Computed values

transition-state theory on r2SCAN+rVV10 predicts that one NH3 molecule in porous carbon-doped oxide (SiCOH) with a methyl-to-silicon ratio of 2:3 (Si$_{27}$C$_{18}$O$_{45}$H$_{54}$ supercell) (at one supercell's bottleneck, with a closest N–H contact of 2.60 Å and its centre 2.65 Å from the nearest atom of the empty host) (remark: not checked against measurements; the glass is a bond-switching model; uncertain by an order of magnitude or more; a real film may be far more permeable) has a log10 P at 25 °C for that cell (dilute-gas permeability P in mol/(m·s·Pa)) of -10.8, a log10 P at 200 °C for that cell (dilute-gas permeability P in mol/(m·s·Pa)) of -11.8 and a log10 P at 400 °C for that cell (dilute-gas permeability P in mol/(m·s·Pa)) of -12.2.
transition-state theory on r2SCAN+rVV10 gives one Kr atom in a-SiO$_2$ (at one supercell's bottleneck, ringed by 8 Si and 8 O atoms and centred 2.05 Å from the nearest atom of the empty host, with a closest Kr–O contact of 2.69 Å) (remark: not checked against measurements; a learned potential made the glass; uncertain by an order of magnitude or more) a log10 P at 200 °C for that cell (dilute-gas permeability P in mol/(m·s·Pa)) of -31.9, a log10 P at 400 °C for that cell (dilute-gas permeability P in mol/(m·s·Pa)) of -26.7 and a log10 P at 900 °C for that cell (dilute-gas permeability P in mol/(m·s·Pa)) of -21.4.